Simulation summary

DFT (PBEsol) gives K4NiSb2S8 (space group P-1, No. 2) a lowest Γ-point phonon frequency excluding acoustic modes (imaginary reported as negative) of 35.94 cm-1. optB88-vdW gives ScAlIn (space group F-43m, No. 216) a lowest Γ-point phonon frequency excluding acoustic modes (imaginary reported as negative) of 158.1 cm-1. DFT (PBEsol) predicts that SrCa2As2 (space group P-3m1) has a lowest Γ-point phonon frequency excluding acoustic modes (imaginary reported as negative) of 96.76 cm-1, a mean clamped-ion dielectric constant of 7.498 and a directionally averaged long-wavelength refractive index of 2.738. r2SCAN meta-GGA predicts that Li2SiSe3 (space group Cc, No. 9) has a lowest Γ-point phonon frequency excluding acoustic modes (imaginary reported as negative) of 60.63 cm-1, a mean clamped-ion dielectric constant of 4.688 and a directionally averaged long-wavelength refractive index of 2.165. DFT (PBEsol) gives CdScAsSe (space group R3m) a lowest Γ-point phonon frequency excluding acoustic modes (imaginary reported as negative) of 33.23 cm-1, a mean clamped-ion dielectric constant of 8.162, a directionally averaged long-wavelength refractive index of 2.857 and a linear birefringence (e-ray index minus o-ray index) of 0.172. PET-MAD-S 1.6 (machine-learned potential) gives stannite Ag2CdGeSe4 a lowest Γ-point phonon frequency excluding acoustic modes (imaginary reported as negative) of 28.04 cm-1. PET-OMat-S (machine-learned potential) gives ScAgAu (space group I4mm) a lowest Γ-point phonon frequency excluding acoustic modes (imaginary reported as negative) of 103.4 cm-1. DFT (PBEsol) gives Zr2VB4 (space group Immm, No. 71) (-1.2% isotropic strain within the (001) plane) a lowest Γ-point phonon frequency excluding acoustic modes (imaginary reported as negative) of 179.6 cm-1.